Computed values

With r2SCAN+rVV10 with HSE06 band edges, we obtain for a Mg dopant on a Cu site in sulvanite-type copper vanadium telluride (remark: further charges may be stable) a number of unpaired spins in charge state +1 of 0.00 and a number of unpaired spins in charge state 0 of 1.

With HSE06 hybrid DFT, we obtain for Ca on Y's site next to a vacancy of Y in cubic Y2O3 in Ia-3 a defect magnetic moment μ in the q = -3 state of 1 Bohr magnetons.